Computed values

According to DFT-r2SCAN, Ba1 Cu1 Ir1 Zn1 (space group R3m, rhombohedral) has a Debye temperature from elastic constants of 203.8 K.
At the optB88-vdW level, Ca4GeSe5 (space group I4) shows an E_form of -1.79 eV/atom.